Computed values

Task: estimate the PBE0-D3(BJ) result for gaseous TaCl4(NMe2).
Answer: d_min(Ta-Cl), central atom to ligand 2.316 Å, largest Ta-Cl separation between central Ta and a ligand Cl 2.329 Å, distance from the central Ta to the ligand N atom 1.899 Å, IAO partial charge of the central Ta atom 1.37 e and net atomic charge of the central tantalum atom by Bader partitioning 2.62 e

Q: What does ωB97X-D3(BJ) give for the gas-phase addition pathway from VOCl3 + CH3OH to V(CH3O)(OH)Cl3?
A: The H···O distance for the cleaved bond in the product is 3.97 Å, the Mayer bond order between the formerly bonded H and O atoms in the product is 0.00, the length of the newly formed V–O bond in the product is 1.71 Å, the V–O Mayer bond order in the product (new bond) is 1.23, the length of the newly formed H–O bond in the product is 0.97 Å and the H–O Mayer bond order in the product (new bond) is 0.93.

Q: What does transition-state theory on r2SCAN+rVV10 give for tetrakis(dimethylamido)hafnium adsorbed on a full inhibitor layer of methanesulfonic acid (bound by MeSO3H + OH* → CH3SO3* + H2O; 3.4 per nm²) on amorphous SiO2 with 4.1 OH/nm² (A = 1.45 nm² per cell) (remark: not checked against measurements; one patch of a glass that a learned potential made; the adsorbed precursor has a lower state, perhaps behind a barrier; the slab has a lower form; with estimated vibrations)?
A: The log10 of the rate constant for non-dissociative desorption in s⁻¹ at 150 °C is 12.5.

Q: What does transition-state theory on optB88-vdW//r2SCAN+rVV10 give for the reaction [C5H13O2Si]* + Mo(NtBu)2(NMe2)2 → NMe2* + [C5H13O2Si]Mo(NtBu)2(NMe2)* (Mo(NtBu)2(NMe2)2 = bis(tert-butylimido)bis(dimethylamido)molybdenum) at a full inhibitor layer of trimethoxy(propyl)silane (bound by Si(nPr)(OMe)3 → SiC5H13O2* + CH2O* + ½ H2; 2.0 per nm²) on bare Mo(110) surface (1.54 nm² supercell, gas pressure 10 Pa) (remark: not checked against measurements; from a constrained structure, not a true saddle; with estimated vibrations)?
A: The log10 of the surface reaction rate constant relative to the adsorbed state, k in s⁻¹, T = 250 °C is -18.6.